At the r²SCAN level, HfTiCu2Ge4 in P4mm shows a density of states within about 0.4 eV of the Fermi level of 0.391 states/eV per atom.
According to PBEsol, Zn substituting for Al in YAu2Al3 in P6/mmm (1 in 18) has a density of states within about 0.4 eV of the Fermi level of 0.278 states/eV per atom.